Task: estimate the RPBE on rescaled r2SCAN geometries result for (100) cleavage through a layer of substitutional Bi on Mo sites in cubic Mo (space group Im-3m, #229) (Bi areal density 2.52 nm⁻², i.e. 1 per 4 in-plane primitive cells, uncharged cell, interlayer spacing 1.58 Å at the cut) (remark: the same calculation in r2SCAN missed its lab check; may be of another magnetic state).
Answer: change in the relaxed work of separation per Bi atom (its segregation energy from the crystal to the new surface, negative if it embrittles) -4.35 eV and relative change in the relaxed work of separation (from the pure crystal's) -29.0 %